{"compound": "glassy InGaZnO4", "system": "O atom (bonded to 2 In and 1 Ga; 3.93 Å from the defect) at interstitial H (charge +1; as a hydroxyl; nearest metals Zn at 2.3 Å, Zn at 2.3 Å, Zn at 2.5 Å, In at 2.6 Å and Ga at 2.9 Å)", "method": "LAK on r²SCAN geometries", "remark": "such values missed their lab check; a learned potential made the glass", "nuclear quadrupole coupling constant C_Q of ¹⁷O [MHz]": 3.33}